[transition-state theory on rev-vdW-DF2//r2SCAN+rVV10] amorphous SiO2 with 4.1 OH per nm², trichloro(cyclopentadienyl)hafnium adsorbed on a full inhibitor layer of acetic acid (bound by AcOH + OH* → C2H3O2* + H2O; 3.4 per nm²), less one molecule per cell,, 1.45 nm² cell (remark: not checked against measurements; one patch of a glass that a learned potential made; the slab has a lower form; with estimated vibrations): Arrhenius activation energy of molecular desorption at 250 °C = 0.73 eV, log10 of the rate constant for non-dissociative desorption in s⁻¹ at 150 °C = 9.0, log10 of the rate constant for non-dissociative desorption in s⁻¹ at 250 °C = 10.7, log10 of the rate constant for non-dissociative desorption in s⁻¹ at 350 °C = 11.9